phonons alone in r²SCAN, at 300 K run on Zr4SiC2 in Cmcm finished: mean free path of electrons at 300 K in r2SCAN, with any correction for spin-orbit coupling = 4.3 nm, phonon-limited resistivity at 300 K in r2SCAN, with any correction for spin-orbit coupling = 47.42 μΩ cm
r²SCAN run on Cs4P2Se9 in C2/c finished: strength of the strongest infrared line = 578 km/mol per formula unit, strength per volume of all the infrared lines = 3.51 km/mol per Å³, share of the strongest infrared line in the strength of all = 30 %, highest vibration at Γ, without the longitudinal shift = 479 cm⁻¹
PBEsol, with the gap widened to HSE06's run on AgCuAl2Te4 in I-4 finished: electronic permittivity with the gap widened to HSE06's = 7.8, static permittivity with the gap widened to HSE06's = 9.5
r²SCAN run on Ba2CePtO6 in Fm-3m finished: density = 7.81 g/cm³, energy above competing phases = -56 meV/atom, cohesive energy = 5.72 eV/atom
r²SCAN with the gap of HSE06, with independent particles run on chalcopyrite lithium gallium ditelluride finished: highest principal refractive index at 1550 nm = 2.64
at 0 K, r²SCAN+rVV10 run on Cd2ZnSe3 in Imm2 finished: largest clamped Pockels coefficient r = 4.01 pm/V, clamped n³r in the best direction = 67.0 pm/V, largest clamped n³r over the permittivity along the field = 6.85 pm/V
HSE06 with spin-orbit coupling where it matters, averaged at 300 K, over all directions run on ZnBeTe2 in P-4m2 finished: mean hole mass in HSE06 = 0.41 mₑ
r²SCAN+rVV10 run on CePtZn in Pnma finished: density = 10.98 g/cm³, energy above competing phases = -52 meV/atom, cohesive energy = 4.95 eV/atom, states at Fermi level = 1.54 per eV per atom
HSE06 run on Hf6PtC4 in Cmcm finished: volume = 14.6 Å³/atom
Boltzmann equation in r²SCAN+rVV10 run on Hg4SeS3 in Pmn21 finished: mean width of the phonons, as a share of their frequency, at 300 K by the Boltzmann equation in r2SCAN = 16.38 %
strained cells' stresses (r²SCAN+rVV10) run on ZnAlPSe in R3m finished: longitudinal modulus, as AMSET was given it = 134 GPa
HSE06 run on RbCaAs in P63/mmc finished: calculated band gap = 1.38 eV
isotropic Eliashberg theory in r²SCAN run on Hf5TaC4 in C2/m finished: superconducting temperature by isotropic Eliashberg theory = 2.2 K
r²SCAN run on Mo3Mn3B4 in Amm2 finished: density = 8.02 g/cm³, energy above competing phases = 25 meV/atom, cohesive energy = 5.58 eV/atom, states at Fermi level = 0.31 per eV per atom
r²SCAN+rVV10 run on MgZn3S4 in I-42m finished: density = 3.60 g/cm³, energy above competing phases = 24 meV/atom, cohesive energy = 3.52 eV/atom
r²SCAN+rVV10 run on CaMg2P2 in P-3m1 finished: bulk modulus = 63 GPa